DFT results

crystal, space group, system, functional, density of states within about 0.4 eV of the Fermi level [states/eV per atom]
La2NiPtCu4, Pm, 1 + 1 superlattice, HSE06, 0.378